First-principles data

According to HSE06 ΔSCF on r²SCAN+rVV10 geometries, a C atom (in C8H13HfO; bonded to 3 H and Hf) of the adsorbed product of the step O-H* + Hf(MeCp)2Me(OMe) → O-Hf(MeCp)Me(OMe)* + MeCpH on α-cristobalite SiO2(101) with 4.9 single silanols per nm² (coverage 0.61 per nm²) (remark: not checked against measurements; the product may have lower forms) has a core-level C 1s binding-energy shift (relative to C bonded to 3 H and Hf in gaseous Hf(MeCp)2Me(OMe)) of 0.46 eV.
According to HSE06 hybrid DFT, a nearest-neighbor Mg_Zn–Zn_Ga pair in monoclinic ZnGaInO₄ in #10 (Ga and Zn ordered in rows, charge 0, spin 1/2, about C1 symmetry, nucleus: In with 6 O at 2.16 to 2.21 Å, 4.61 Å from the atom with the most spin) has a quadrupole coupling eQVzz/h of ¹¹⁵In of 144 MHz, a field-gradient asymmetry η of 0.68 and a net spin on the atom (in its Voronoi cell) of 0.000 electrons.